First-principles data

Compound & Space group & Case & Theory & Result \\
\hline
MnP4(110) & Cc, no. 9 & top layer half a layer of P, then P and P, from the bulk band edges & HSE06 & E_vac − E_VBM 5.70 eV \\
Y2CuO4(100) & Cmce, no. 64 & top layer half a layer of CuO2, then Y, from the bulk band edges & HSE06 & E_vac − E_VBM 6.85 eV \\
alpha-SnSe & - & selenium vacancy hopping, ion charge: -2, path: the easiest & HSE06 on a learned potential's paths & migration energy barrier 0.66 eV \\
AgGaTeS & I212121 & (011) surface, ending in S over Ga, from the bulk band edges & HSE06 & CBM depth below vacuum 4.40 eV \\